DFT results

## GeS2 in P3121, (10-10) surface
DFT (r2SCAN) results
γ$_{surf}$: 0.36 J/m^2

## ZnBe3WN4 in R3m
hybrid DFT (HSE06) results
computed band gap: 1.94 eV

## ordered In$_{0.25}$Ga$_{0.75}$N in Pmc2$_1$, light: 520, lifetime: 1, gap: HSE06, bands: semilocal
a photovoltaic cell's simulation (drift-diffusion, with HSE06's gap and AMSET on r2SCAN's bands) results
laser power converter efficiency at a wavelength of 520 nm: 64.3 %
open-circuit voltage (V$_{OC}$) at a laser wavelength of 520 nm: 1.78 V
short-circuit current density J$_{sc}$ normalized to laser irradiance at 520 nm: 415 mA/W
fill factor under 520 nm laser illumination: 87 %

## normal spinel MgAl$_2$O$_4$
DFT (r2SCAN) results
rigidity modulus: 107 GPa
modulus of elasticity in tension: 272 GPa
lab value: shear modulus 108 GPa (spinel, single crystal, 298 K, Hill average from single-crystal elastic constants), Young's modulus 273 GPa (ceramic)

## Mn$_2$CrSbS$_6$ in Cc
r2SCAN+rVV10 results
remark: the magnetic order is undecided
net magnetic moment μ: 0.63 μB/atom

## CoGe in P2$_1$/c
DFT (r2SCAN) results
heat of formation: 0.02 eV atom⁻¹

## CoSnF$_4$ in P-1
r2SCAN+U+rVV10 results
net magnetic moment μ: 0.00 μB/atom

## Be$_6$In$_5$Al$_7$Si$_6$N$_{24}$ in P1
DFT (r2SCAN) results
bulk elastic modulus: 201 GPa